First-principles data

Within rev-vdW-DF2, Sc adatom on free-standing 1L 1H-TaS2 with one top-face S atom exchanged for O (as adsorbed, incident from above) is found to have a Bader charge of Sc of 1.65 e, a Hirshfeld moment of Sc of 0.00 μB, a net spin moment of 0.0 μB, a shortest Sc-O distance of 1.95 Å, a shortest Sc-S distance of 2.38 Å and a shortest Sc-Ta distance of 3.02 Å.

Within HSE06-D3(BJ)//r2SCAN+rVV10, the ligand transfer F* + NbCl5 → Cl* + NbFCl4, which hands Cl to a top Ga atom (originally bonded to 5 F) on GaF3(01-12) at its fivefold site (2.01 nm² cell) (remark: r2SCAN+rVV10 missed its lab check on barriers; a lower path may exist; no saddle was found; the ligand ends on another atom) is found to have an activation barrier (from the adsorbed state) of 1.22 eV.

Within LC-ωPBE-D3(BJ)/SMD//B3LYP-D4, the aqueous cleavage of the Si-N bond of Si(NH2)F2-N(SiH3)2 (a cluster model of silicon nitride) by water (helped by H3PO4) (3 further explicit waters, etchant at 1 mol/L, associative path) (remark: this method missed its lab check; the change with temperature is unreliable; probably overstates the barrier, as another protonated group would leave first; another of the molecules may react from a side branch more easily; ωB97M-V's Si-N barriers are far below those from measured etch rates) is found to have a log10 of the Eyring rate per bond in s⁻¹ (80 °C, 1 mol/L of etchant) of 5.0 and a log10 of the Eyring rate per bond in s⁻¹ (160 °C, 1 mol/L of etchant) of 5.9.

Within r²SCAN, MgZnO2 (Pmc21) with Ce on 3.12% of the Mg sites (6.6×10²⁰ cm⁻³) (ordered alloy, periodic array of neutral dopants, at the undoped r2SCAN lattice, no spin-orbit coupling) (remark: not checked against measurements; one dopant per cell can't show mixed charge states) is found to have a number of free electrons per dopant of 1.

Within RPBE//rev-vdW-DF2, bond scission in SiBr2Cl* yielding SiBrCl* + Br* on Si-terminated HfSi(210) (axes chosen so that b < c < a) (remark: not checked against measurements) is found to have a reaction energy (each species adsorbed separately) of -0.24 eV.

F bound to the Ir vacancy in IrSi [Pnma] (F coordinated by 1 Si and 1 Ir) was studied in r²SCAN (remark: rough, from a coarse k-mesh), where its relaxation volume equals 2.8 Å³.

Within r2SCAN+rVV10, a shorted capacitor of polar (Pca21) Hf0.5Zr0.5O2 (001) between Nb(110) electrodes (8 cation planes thick, ordered alloy, bcc Nb strained to fit the film, abrupt single-domain model, polarization counted from cubic fluorite, polarized from bottom to top, with one O moved from the film's outermost layer into the electrode at the bottom interface, one per 79 Å², neutral cell) (remark: not checked against measurements) is found to have a distance from the emptied site to the nearest Zr (after relaxation) of 1.95 Å, a distance from the emptied site to the nearest O (after relaxation) of 2.55 Å, a distance from the emptied site to the nearest Nb (after relaxation) of 2.04 Å and a distance from the moved O to the nearest Nb (after relaxation) of 2.10 Å.

Within PBEsol ΔSCF on r2SCAN+rVV10 geometries, a surface Ta atom (bonded to 5 N, and to O of the adsorbate; 0.6 Å below the adsorbate-free surface's top heavy atom; one of 3 alike) beside intact adsorbed Si(OEt)4 on bare cubic TaN(100), distorted (coverage 0.65 per nm²) (remark: its lab check passed, but had no case like this; the thin slab distorts; the surface is metastable, as it has a lower form; the slab is probably too thin, so it may be 0.4 eV off; its calibration, in a metal, may not carry over) is found to have a core-level Ta 4f7/2 binding energy (from the Fermi level, calibrated to one measured line) of 23.79 eV.

Within harmonic transition-state theory on rev-vdW-DF2, the reaction Ni(CH3CH(CH2)CH3)(tmeda)Cl* → Ni(tmeda)Cl* + CH3CH(CH2)CH3* on Al-terminated NiAl(100) (tmeda: tetramethylethylenediamine) (remark: this method missed its lab check on barriers; no saddle, as the path falls straight to the products; further bonds break past the saddle) is found to have a log10 of the forward rate constant in s⁻¹ (200 °C) of 9.6, a log10 of the forward rate constant in s⁻¹ (300 °C) of 10.0, a log10 of the forward rate constant in s⁻¹ (400 °C) of 10.4 and a log10 of the backward rate constant in s⁻¹ (300 °C, per site at unit coverages) of -18.3.

Within r²SCAN, oxygen grain-boundary diffusion along the CSL Σ5 (210)[001] symmetric tilt boundary in face-centred cubic iridium (remark: this method missed its lab check) is found to have a migration barrier of the interstitial O (along [001]) of 1.18 eV and a migration barrier of the interstitial O (along [1-20]) of 1.18 eV.

Within r2SCAN on r2SCAN+rVV10 geometries, one NH3 molecule in glassy GeS2 (at one cell's bottleneck, in a ring of 11 Ge and 11 S atoms, centred 2.4 Å from the nearest atom of the undisturbed glass, closest contact H to S 2.24 Å) (remark: not checked against measurements; a learned potential made the glass; the barrier is only a lower bound for its path; a lower path may be missing) is found to have a barrier to permeation (highest point of the easiest path through the glass, relative to the free gas) of 0.61 eV and a barrier to diffusion (highest point of the easiest path through the glass, relative to the lowest site) of 2.35 eV.

Within r2SCAN+rVV10, the etch step *AlF + *N + HF(g) + H2O(g) → *AlF-F + *N-H + H2O(g) (HF splitting its H-F bond over AlF and N, with H2O as the proton's relay) on AlN(0001), with three F for every four top Al atoms (1.00 nm² cell, site where one nitrogen atom initially has bonds of 1.91, 1.93, 1.94 and 1.95 Å to aluminum) (remark: not checked against measurements; other bonds change too; the polar slab has an unscreened field) is found to have a reaction energy (from the separated reactants to the separated products, at the best site found) of -1.56 eV.

Within r2SCAN+rVV10, the etch step *Ga + *AsH2 + HBr(g) → *Ga-Br + AsH3(g) (HBr turning AsH2 into AsH3; once the site has reacted with 2 HBr) on clean GaAs(110) surface (1.35 nm² surface cell) is found to have a change in the cell's outward dipole (at the transition state, from the surface before the step) of 0.04 e Å and a change in the cell's outward dipole (after the step, with any gaseous product gone, from the surface before the step) of -0.26 e Å.

A metal with a share of the trapped electrons at interstitial H (charge -1; with two electrons trapped on metals) in In-Ga-O in the amorphous phase (In:Ga at. ratio 3:1) was studied in LAK on r2SCAN geometries (remark: such values missed their lab check, which had only other elements; a learned potential made the glass; most sites may ionize in a larger cell; some sites aren't minima in HSE06; most sites include a lasting rearrangement of the glass; most sites are probably less stable than at charge +1), where its size of the quadrupole coupling C_Q of ¹¹⁵In (mean over the 13 sites where it's bonded to 5 O) equals 210 MHz.

the aqueous cleavage of the Si-Si bond of SiH3-SiH3 (a cluster model of silicon) by OH⁻ (4 further explicit waters, etchant at 1 mol/L, associative path) was studied in LC-ωPBE-D3(BJ)/SMD//B3LYP-D4 (remark: this method missed its lab check), where its Gibbs energy of the product complex relative to the separated reactants (25 °C) equals -70.1 kJ/mol.

Within r²SCAN, an O atom (bonded to 2 In and 2 Ga; 2.77 Å from the defect) at an O vacancy with one H 2.6 Å away (charge -1; as H on metal; the missing O was bonded to 3 In and 1 Zn; the metals nearest to the vacant site are Ga at 1.7 Å, In at 1.7 Å, In at 2.5 Å, In at 2.9 Å and Zn at 3.2 Å) in amorphous oxide with a metal composition of In:Ga:Zn = 4:1:1 (remark: not checked against measurements; a learned potential made the glass; metals trap two of the electrons, and in HSE06 such forms are almost never as stable as charge +1; without the cell's charged background, about 0.2 eV higher per unit of positive charge; with the core hole its sign may differ) is found to have an initial-state O 1s binding-energy shift (relative to its element's mean in the defect-free film) of 0.12 eV and an initial-state O 1s binding-energy shift (relative to the same atom without the defect) of -0.05 eV.